Computed values

Calculations on tetragonal CoGeLi (P4/nmm, #129) with r²SCAN yield a density of 5.25 g/cm³, an energy above competing phases of -2 meV/atom, a cohesive energy of 3.62 eV/atom and a states at Fermi level of 0.28 per eV per atom. Calculations on trigonal Cu2Mg2P4Sr3 (P-3m1, #164) with GGA-PBE yield a density of 3.85 g/cm³, an energy above competing phases of 9 meV/atom and a cohesive energy of 3.52 eV/atom. Calculations on SrRhTl6 (P4/mmm) with r²SCAN yield a density of 10.23 g/cm³, a cohesive energy of 2.56 eV/atom and a states at Fermi level of 0.436 per eV per atom. With r²SCAN, we obtain for hexagonal PtSiTh (P-6m2, #187) a density of 11.84 g/cm³, an energy above competing phases of 19 meV/atom, a cohesive energy of 6.67 eV/atom and a states at Fermi level of 0.60 per eV per atom. With r²SCAN, we obtain for La3O4Br (Amm2) a density of 5.59 g/cm³ and a cohesive energy of 6.58 eV/atom. With r²SCAN, we obtain for RaAgAu (P-6m2) a density of 9.57 g/cm³, an energy above competing phases of -9 meV/atom, a cohesive energy of 3.10 eV/atom and a states at Fermi level of 0.29 per eV per atom. Calculations on cubic CIr3Sc (Pm-3m, #221) with r²SCAN yield a density of 15.17 g/cm³, an energy above competing phases of 330 meV/atom, a cohesive energy of 6.87 eV/atom and a states at Fermi level of 0.36 per eV per atom. Calculations on LuYCd2 (Fm-3m) with r²SCAN yield a density of 8.07 g/cm³, an energy above competing phases of 1 meV/atom, a cohesive energy of 3.01 eV/atom and a states at Fermi level of 0.69 per eV per atom.